Computed values

| Compound | Space group | System | Method | Remark | Result |
|---|---|---|---|---|---|
| MgCdIn4O8 | #160 | neutral point defect v_In (4-fold site), 28-atom supercell, referenced to the pure elements | HSE06 hybrid DFT | doubtful: it includes the strain energy of another functional's geometry | defect formation energy 9.07 eV |
| Cu4In3GaO8 | #10 | neutral point defect v_O (site 2 of 4), simulation box of 32 atoms | HSE06 hybrid DFT | - | theoretical largest eigenvalue gap in the neighborhood of the Fermi level 1.992 eV; theoretical occupied-unoccupied gap 1.992 eV |
| SrRhGe2Si | #107 | neutral point defect v_Rh, simulation box of 45 atoms | HSE06 hybrid DFT | - | average DOS within approximately ±0.4 eV of the Fermi level 0.293 states/eV per atom |
| ZrTi7C4 | Pm | neutral Ti vacancy (site 3 of 5), 36-atom cell, from the pure elements | HSE06 hybrid DFT | doubtful: it includes the strain energy of another functional's geometry | defect formation energy 4.59 eV |
| Ba2Ag | #139 | (100) surface, 12.2 Å thin film | r2SCAN meta-GGA | - | average nearest-neighbour interatomic distance 3.434 Å; height difference between the highest and lowest nuclei in the film 10.36 Å; minimum interatomic distance 3.370 Å |
| TaVRuAl | #216 | - | DFT-LDA | - | average DOS within approximately ±0.2 eV of the Fermi level 0.643 states/eV per atom; mean carrier speed at the Fermi energy 2.302 10⁵ m/s; spin polarization P close to the Fermi level -2.90 %; maximum local spin moment 1.748 Bohr magnetons |
| SC16 GaAs | Pa-3 | Pt substituting for Ga, 1 in 32 | r2SCAN meta-GGA | - | energy of substitution 1.07 eV |
| Pd4Pt4Zn3 | #8 | - | r2SCAN meta-GGA | - | mean interatomic distance between palladium and its 12 nearest neighbouring atoms 2.752 Å; mean interatomic distance between platinum and its 12 nearest neighbouring atoms 2.751 Å |